Calculated properties

An As$_{\mathrm{Si}}$ center in ZrPtSi in Pnma (1 out of 8) was studied in r²SCAN, where its substitution energy E$_{sub}$ equals 0.6 eV.
MoRuGe in P$\bar{6}$m2 was studied in HSEsol+SOC, where its calculated band gap E$_{g}$ equals 0.0 eV.
RaPtBr$_{5}$Cl in Cm was studied in PET-MAD-S 1.6 (machine-learned potential), where its mean atomic volume equals 32 A^3/atom.
Within r²SCAN, S substituting for Te in Sc4As3Te in Cmmm (1 in 4) is found to have a substitution energy E$_{sub}$ of -1.6 eV.
A Si$_{\mathrm{P}}$ center (site 4 of 4) in InAl$_{2}$BP$_{4}$ in Pm (1 out of 16) was studied in TM, where its calculated largest energy gap near the Fermi level equals 0.487 eV and its calculated energy gap between occupied and unoccupied states equals 0.000 eV.
Within vdW-DF2, Se substituting for Cl (next to 6 Cs) in Cs3Ag2Cl3Br2 in Fmmm (1 in 9) (remark: doubtful: the result may have an error that comes from the set-up or the analysis) is found to have a largest on-site spin moment of 0.471 Bohr magnetons.
a (1 1 0)-oriented TiTa$_{2}$Nb$_{2}$ surface in C2/m (slab thickness = 4.3 Å) was studied in HISS (remark: doubtful: it includes the strain energy of another functional's geometry), where its surface energy σ equals 2.7 J/m².
Within SevenNet-0 (machine-learned potential), Tl$_{2}$Cu$_{2}$SnSe$_{4}$ in Fmm2 is found to have a ΔH$_{f}$ of -0.3 eV/atom.
Within HSEsol, Ag in Fm-3m (remark: doubtful) is found to have a density of states within about 0.4 eV of the Fermi energy of 0.259 states/eV per atom.
a (11$\bar{2}$0)-oriented SrGaSi surface in P$\bar{6}$m2 (slab thickness = 16.6 Å) was studied in HSE06, where its calculated band gap E$_{g}$ equals 0.0 eV.
A Sn$_{\mathrm{Ti}}$ center in Ti$_{2}$VO$_{5}$ in C2/c (1 out of 8) was studied in PBEsol (remark: doubtful: it relaxed to a cell whose proportions differ from the given one's by over 8%), where its calculated energy gap between occupied and unoccupied states equals 0.000 eV.
CoNi$_{2}$Cu in P4/mmm was studied in r²SCAN, where its polycrystalline longitudinal sound velocity equals 5.822 km s⁻¹, its polycrystalline transverse sound velocity equals 3.039 km s⁻¹ and its Debye temperature Θ$_{D}$ from the average sound velocity equals 458.5 K.
Within MACE-MPA-0 (machine-learned potential), Zr$_{3}$Ru$_{3}$Ge$_{2}$Si in P$\bar{6}$2m is found to have a C44 of 119.6 GPa, a maximum zone-centre phonon frequency ω$_{max}$ of the modelled cell of 386.8 cm^-1, a Poisson's ratio ν$_{H}$ in the Hill approximation of 0.314, a polycrystalline longitudinal sound velocity of 6.169 km s⁻¹, a polycrystalline transverse sound velocity of 3.213 km s⁻¹ and a Debye temperature Θ$_{D}$ from the average sound velocity of 421.4 K.
Within r2SCAN+D3(BJ), Bi$_{2}$Te$_{3}$SeCl$_{8}$ in P1 is found to have a directional harmonic mean hole mass ⟨1/m$_{h}$*⟩⁻¹ of 1.488 mₑ and an alloy formation enthalpy from the P$\bar{1}$ parent compounds BiTe$_{2}$Cl$_{4}$ and BiSe$_{2}$Cl$_{4}$ of -7.275 meV per atom.
a (0 1 0)-oriented Ba$_{2}$Se$_{3}$ surface in P$\bar{1}$ (slab thickness = 4.9 Å) was studied in HSE06, where its conduction band minimum below the vacuum level equals 1.8 eV.
Within r²SCAN, a P$_{\mathrm{N}}$ center (site 1 of 3) in Hf$_{3}$Cr$_{2}$C$_{2}$N$_{3}$ in R3m (1 out of 12) (remark: doubtful) is found to have a total spin magnetic moment of the cell of 17.6 Bohr magnetons.